First-principles data

| crystal | symmetry | system | method | ionization energy [eV] |
|---|---|---|---|---|
| Cd$_2$HgTe$_3$ | Pmn2$_1$ | (100) face, 9.2 Å film | GAM | 5.1 |
| Rb$_2$HfF$_6$ | P-3m1 | (11-20) face, 12.2 Å film | DFT-PBEsol | 8.2 |
| CsAuSe3 | C2/c | (010) surface, 13.1 Å film | r2SCAN+rVV10 | 5.4 |
| Na$_3$LaCl$_6$ | R-3 | (11-20) face, 7.0 Å film | DFT-HSE06 | 7.9 |